Calculated properties

HSE06 gives Ca on Sn's site in rutile SnO2 (P42/mnm) (charge +1, spin 3/2, about Cs symmetry, nucleus: Sn with 6 O at 2.00 to 2.11 Å, 2.09 Å from the atom with the most spin) (remark: the ground state is unsure; the isotropic part lacks core polarization) a smallest-magnitude principal value of the ¹¹⁹Sn hyperfine tensor of 112 MHz, an intermediate-magnitude principal component of the tin-119 hyperfine interaction of 113 MHz and an A(¹¹⁹Sn) principal value (largest in magnitude) of 114 MHz.